{"formula": "RuAgF6", "sg": "R-3", "case": "+2.4% [0001] uniaxial strain", "xc": "SCAN", "remark": "doubtful: the run may have ended in a false, metastable or unconverged electronic or spin state", "magnetic moment [μB per atom]": 0.06}
{"formula": "SrFe2Se6", "sg": "P-31m", "xc": "rev-vdW-DF2", "magnetic moment [μB per atom]": 0.17}
{"formula": "Ga4Al3As7", "sg": "R3", "xc": "r2SCAN", "formation energy [eV per atom]": -0.53}
{"formula": "Ag2Cu5", "sg": "C2/c", "xc": "r2SCAN", "volume [Å³ per atom]": 13.2}